crystal & symmetry & system & theory & remark & energy per atom relative to the bulk crystal at 0 K [eV/atom] & (E − E_bulk)/A at 0 K (A the nominal surface area) [J m⁻²] \\
\hline
Cu2Al3 & P-3m1 & free-standing 2 nm thick (0001) film, 20 atomic layers, both faces Al-terminated and cut 0.95 Å above the next Cu layer & PBEsol on rescaled r2SCAN geometries & not checked against measurements; run without spin, though it may be magnetic & 0.120 & 1.32 \\
Ta2Si & I4/mcm & free-standing 0.45 nm diameter [100] nanowire, 6 atoms per repeat, as Ta4Si2 & PBEsol on rescaled r2SCAN geometries & not checked against measurements & 2.612 & 2.93 \\
OsSi (osmium silicide) & Pm-3m & freestanding [111]-oriented nanowire, 0.94 nm in diameter,, Os14Si14 per period, 28 atoms in total & PBEsol on rescaled r2SCAN geometries & not checked against measurements & 0.858 & 2.55 \\
TaN (tantalum nitride) & Fm-3m & free-standing (100) slab, 0.44 nm thick,, thickness of 2 atomic planes & PBEsol on rescaled r2SCAN geometries & not checked against measurements & 0.360 & 1.21 \\